Calculated properties

formula  space group  system  functional  work function [eV]
SrNi2Rh3  P6/mmm, no. 191  (10-11) surface, half a layer of Ni termination above SrRh2  r2SCAN meta-GGA  3.73
BaP10  Cmc2_1, no. 36  (011) surface, 2 P termination above P  r2SCAN meta-GGA  5.31
Sc2ZrN3  Immm, no. 71  (001) surface, half a layer of ZrN termination above ScN  r2SCAN meta-GGA  2.04
Cs2Mo3As3  P-6m2, no. 187  (21-30) surface, As termination above As (out of MoAs), Mo, Mo (out of CsMoAs), Cs, As (out of CsAs2) and Mo  r2SCAN+rVV10  3.84
Y3Pd4  R-3  (14-50) surface, ending in YPd over YPd2  r2SCAN meta-GGA  3.52
Ho2ReB6  Pbam, no. 55  (041) surface, B termination above 2 B  r2SCAN meta-GGA  3.75
LaNiGe2  Cmcm, no. 63  (001) surface, LaNiGe2 termination above LaNiGe2  r2SCAN meta-GGA  3.82
NiAs-type MnSb  -  (10-12) surface, Sb termination above 2 Mn  r2SCAN meta-GGA  4.38
ordered VW0.25Mo0.75  Pmmm, no. 47  (001) surface, VMo termination above VW  r2SCAN meta-GGA  4.67
Pr9Ga4  I4/m, no. 87  (100) surface, Pr termination above PrGa  r2SCAN meta-GGA  3.15
Ti2CoPd  P4/mmm  (100) surface, ending in CoPd over 2 Ti  r2SCAN meta-GGA  4.49
BaPd3Sn2  P6mm, no. 183  (10-10) surface, half a layer of BaPd termination above Sn  r2SCAN meta-GGA  3.05
CaYRh2Ga  Imm2, no. 44  (011) surface, Rh termination above Ca  r2SCAN meta-GGA  2.90
MgB7  Imma, no. 74  (110) surface, half a layer of B termination above Mg  r2SCAN meta-GGA  3.57
PdRhO2 delafossite  -  (0001) surface, O termination above Rh  r2SCAN meta-GGA  7.17
Sn5Te6  C2/m, no. 12  (001) surface, 2 Sn termination above 3 Te  r2SCAN+rVV10  4.11